Computed values

| crystal | case | functional | remark | result |
|---|---|---|---|---|
| amorphous SiO2 surface bearing 4.1 OH groups per nm² | reaction O-[C4H12NSi]* + Ru(EtCp)(dmpd) → O-Ru(EtCp)* + [C4H12NSi]dmpd (Ru(EtCp)(dmpd) = (2,4-dimethylpentadienyl)(ethylcyclopentadienyl)ruthenium) at a full inhibitor layer of bis(dimethylamino)dimethylsilane (bound by SiMe2(NMe2)2 + H* → SiC4H12N* + C2H7N; 2.1 per nm²), less one molecule per cell,, lateral cell area: 1.45 nm² | HSE06-D3(BJ)//r²SCAN+rVV10 | not checked against measurements; from a constrained structure, not a true saddle; one patch of a glass that a learned potential made; the reference layer relaxed to a lower form; the slab has a lower form | transition-state energy (relative to the separated reactants) 3.05 eV; activation barrier (from the adsorbed state) 4.01 eV |
| bare ruthenium(0001) | reaction Ru(chd)(CO)3 → Ru(chd)(CO)2* + CO* (Ru(chd)(CO)3 = tricarbonyl(1,3-cyclohexadiene)ruthenium) at a full inhibitor layer of trimethoxy(propyl)silane (bound by Si(nPr)(OMe)3 → SiC6H15O3* + ½ H2; 1.9 per nm²), less one molecule per cell,, lateral cell area: 1.57 nm² | rev-vdW-DF2//r²SCAN+rVV10 | not checked against measurements; an unconfirmed saddle | transition-state energy (relative to the separated reactants) -3.47 eV; shift of the transition-state energy by the inhibitor (inhibited less uninhibited surface, each at its best site) -0.04 eV |
| a-Si3N4 with 4.3 NH2/nm² and 4.3 NH/nm² | reaction [C5H7O2]* + Ru(EtCp)2 → EtCp* + [C5H7O2]Ru(EtCp) (Ru(EtCp)2 = bis(ethylcyclopentadienyl)ruthenium) at a full inhibitor layer of acetylacetone (enol) (bound by Hacac + NH2* → C5H7O2* + NH3; 3.4 per nm²), less one molecule per cell,, lateral cell area: 1.16 nm² | r²SCAN+rVV10 | not checked against measurements; from a constrained structure, not a true saddle; its edge-sharing tetrahedra may be unusually reactive; one patch of a glass that a learned potential made; the slab has a lower form | transition-state energy (relative to the separated reactants) 5.78 eV; activation barrier (from the adsorbed state) 6.62 eV |